Calculations on Ba3FeSbO7 (I4mm) with r2SCAN+U yield a r.m.s. amplitude of thermal vibration of Ba along the c-axis at T = 298 K of 0.076 Å, a √⟨u_⊥c²⟩ of Ba at 298 K of 0.078 Å, a r.m.s. amplitude of thermal vibration of Fe along the c-axis at T = 298 K of 0.080 Å, a √⟨u_⊥c²⟩ of Fe at 298 K of 0.066 Å, a r.m.s. amplitude of thermal vibration of Sb along the c-axis at T = 298 K of 0.061 Å and a √⟨u_⊥c²⟩ of Sb at 298 K of 0.052 Å.
With r2SCAN, we obtain for strontium pyrovanadate (P-1) a r.m.s. amplitude of vibration of oxygen parallel to the a axis at 298 K of 0.102 Å, a b-axis RMS displacement of O at 298 K of 0.112 Å and a r.m.s. amplitude of thermal vibration of O along the c-axis at T = 298 K of 0.108 Å.
Calculations on Co$_4$Nb$_2$O$_9$ (P-3c1) with r2SCAN+U yield a r.m.s. amplitude of thermal vibration of Co along the c-axis at T = 298 K of 0.088 Å, a √⟨u_⊥c²⟩ of Co at 298 K of 0.072 Å, a r.m.s. amplitude of thermal vibration of Nb along the c-axis at T = 298 K of 0.062 Å, a √⟨u_⊥c²⟩ of Nb at 298 K of 0.070 Å, a r.m.s. amplitude of thermal vibration of O along the c-axis at T = 298 K of 0.089 Å and a √⟨u_⊥c²⟩ of O at 298 K of 0.079 Å.
Calculations on Ba3ZnSb2O9 (P63/mmc) with r2SCAN yield a r.m.s. amplitude of thermal vibration of Ba along the c-axis at T = 298 K of 0.094 Å, a √⟨u_⊥c²⟩ of Ba at 298 K of 0.084 Å, a r.m.s. amplitude of thermal vibration of Zn along the c-axis at T = 298 K of 0.078 Å, a √⟨u_⊥c²⟩ of Zn at 298 K of 0.080 Å, a r.m.s. amplitude of thermal vibration of Sb along the c-axis at T = 298 K of 0.060 Å and a √⟨u_⊥c²⟩ of Sb at 298 K of 0.065 Å.